InAl₂BN₄ [P4̄2m] / PBEsol on HSE06 bands with spin–orbit coupling / μh in the basal plane at 300 K: 112.7 cm²/Vs / c-axis μp at 300 K: 340.1 cm²/Vs / average hole mobility in the strained plane at 300 K: 112.7 cm²/Vs / 300 K hole mobility in the direction normal to the strained plane: 340.1 cm²/Vs
ordered Ga₀.₇₅Al₀.₂₅N [P3m1] / PBEsol on HSE06 bands with spin–orbit coupling / μh in the basal plane at 300 K: 57.24 cm²/Vs / c-axis μp at 300 K: 13.55 cm²/Vs / average hole mobility in the strained plane at 300 K: 57.24 cm²/Vs / 300 K hole mobility in the direction normal to the strained plane: 13.55 cm²/Vs
BeCN2 [I-4m2] / PBEsol on HSE06 bands with spin–orbit coupling / μh in the basal plane at 300 K: 63.26 cm²/Vs / c-axis μp at 300 K: 236.6 cm²/Vs / average hole mobility in the strained plane at 300 K: 63.26 cm²/Vs / 300 K hole mobility in the direction normal to the strained plane: 236.6 cm²/Vs
CuPt-ordered GaP₀.₅As₀.₅ / PBEsol on HSE06 bands with spin–orbit coupling / μh in the basal plane at 300 K: 611.4 cm²/Vs / average hole mobility in the strained plane at 300 K: 611.4 cm²/Vs
GaAl₂P₃ [I4̄m2] / PBEsol on HSE06 bands with spin–orbit coupling / μh in the basal plane at 300 K: 136.8 cm²/Vs / c-axis μp at 300 K: 133.9 cm²/Vs / longitudinal hole mobility μh (along the stress, T = 300 K): 133.9 cm²/Vs / mean transverse hole mobility μh (⊥ loading axis, T = 300 K): 136.8 cm²/Vs
ordered Mg₀.₅Cd₀.₅Se [P4̄m2] / PBEsol on HSE06 bands with spin–orbit coupling / μh in the basal plane at 300 K: 30.16 cm²/Vs / c-axis μp at 300 K: 23.27 cm²/Vs / average hole mobility in the strained plane at 300 K: 30.16 cm²/Vs / 300 K hole mobility in the direction normal to the strained plane: 23.27 cm²/Vs
ordered ZnS₀.₅Te₀.₅ [P4̄m2] / PBEsol on HSE06 bands with spin–orbit coupling (remark: doubtful) / μh in the basal plane at 300 K: 192.3 cm²/Vs / c-axis μp at 300 K: 92.58 cm²/Vs / longitudinal hole mobility μh (along the stress, T = 300 K): 92.58 cm²/Vs / mean transverse hole mobility μh (⊥ loading axis, T = 300 K): 192.3 cm²/Vs
Zn₃S₂Te [P3m1] / PBEsol on HSE06 bands with spin–orbit coupling / μh in the basal plane at 300 K: 157.5 cm²/Vs / c-axis μp at 300 K: 2.006 cm²/Vs / average hole mobility in the strained plane at 300 K: 157.5 cm²/Vs / 300 K hole mobility in the direction normal to the strained plane: 2.006 cm²/Vs